* amorphous HfO2 with 6.7 F per nm², C atom (bonded to H, O and 2 C) of intact adsorbed iPrOH, coverage 0.84 per nm²: r²SCAN+rVV10 (remark: one small patch, and a learned potential made the glass; the surface is metastable, as it has a lower form; a bond of the surface opens) d(C–H) 1.09 Å, d(C–O) 1.47 Å, d(C–C) 1.51 Å, height z (z = 0 at the top heavy atom of the adsorbate-free surface) 0.6 Å
* TiN(111) with a complete NH monolayer at the would-be N positions, C atom (in C2H5Zn; bonded to 3 H and C) of the adsorbed product of the step N-H* + ZnEt2 → N-ZnEt* + C2H6, coverage 1.08 per nm²: r²SCAN+rVV10 (remark: an idealized termination; the product may have lower forms) d(C–H) 1.10 Å, d(C–C) 1.53 Å, height z (z = 0 at the top heavy atom of the adsorbate-free surface) 3.4 Å